GGA-PBEsol gives tetragonal Mg2TiO4 an average volume per atom of 10.7 Å^3/atom.
r2SCAN+D3(BJ) predicts that CSe2 [P42/mnm, No. 136] (at 4 GPa) has an average volume per atom of 23.0 Å^3/atom.
HSE predicts that SrTaNO2 [Ima2, No. 46] (-3% equibiaxial strain in (001)) has an average volume per atom of 12.6 Å^3/atom.
MACE-MPA-0 (machine-learned potential) predicts that CdLa2MnO6 [R3, No. 146] (ordered R3 structure with 71% unlike-atom pairs) has an average volume per atom of 14.1 Å^3/atom.